Simulation summary

With MACE-MPA-0 (machine-learned potential), we obtain for Cd1 O6 Ti2 Zn1 in R3 (-0.5% biaxial strain in the (0001) plane) an energy relative to the unstrained cell of 0.630 meV/atom and a mean in-plane stress, positive in tension of -1.781 GPa. With optB88-vdW, we obtain for La1 Pt5 in P6/mmm (+0.8% uniaxial strain along [1-100]) an energy relative to the unstrained cell of 0.701 meV/atom and a uniaxial stress, positive in tension of 1.401 GPa.